First-principles data

When zinc-blende BePo (space group F-43m) is calculated with r2SCAN, at 300 K with vibrations, the vibrationally corrected r²SCAN volume at 300 K is 25.60 Å³ per atom.

We ran HSE06 on YbTaO4 (space group P2/c) and found that its B (HSE06) is 129 GPa, its elastic shear modulus μ at the HSE06 level is 70 GPa and its Young's modulus calculated with HSE06 is 179 GPa.